## amorphous SiO2 with 4.1 OH per nm², etch step (*O)2SiF2 + CH2F2(g) → (*O)SiF3 + *OCH2F (CH2F2 breaking the Si-O back bond; once the site has reacted with 1 HF), at the Si that starts bonded to F at 1.57, F at 1.58, O at 1.60 and O at 1.61 Å, whose 1.61 Å bond breaks, 1.45 nm² cell
HSE06-D3(BJ)//r2SCAN+rVV10 with a CCSD(T) cluster correction results
remark: not checked against measurements; one patch of a glass that a learned potential made; one site of one small amorphous model; the surface is metastable, as it has a lower form
initial-state adsorption energy Ead (negative for binding): -0.44 eV
ΔE_rxn from isolated reactants to product: -0.41 eV

## H-terminated Si(111) with one H per top-layer Si atom, etch step (*Si)GeBr3 + HF(g) → *SiH + GeBr3F(g) (HF breaking the last Ge-Si back bond), in-plane supercell area: 1.15 nm2
RPBE//r2SCAN+rVV10 results
remark: not checked against measurements
binding energy of the reactant on the surface before reaction (negative if bound): -0.05 eV
reaction energy at infinite separation of both reactants and products: -0.34 eV
ΔE_rxn (separated reactants → adsorbed products, before desorption): -0.16 eV
desorption energy of the gaseous reaction product: -0.18 eV